Calculated properties

4H-carborundum, F interstitial defect paired with a Be-on-Si substitution, 4H polytype, charge 0, spin 1/2, on the hexagonal site of Si, about Cs symmetry, nucleus: C with 3 Si at 1.84 to 1.85 Å, with the most spin by DD-PBE0 on HSE06 geometries -> ¹³C Fermi contact term a 65.9 MHz, ¹³C anisotropic hyperfine parameter b (A∥ = a + 2b) 59.5 MHz, site spin magnetisation (Voronoi-cell integration) 0.630 electrons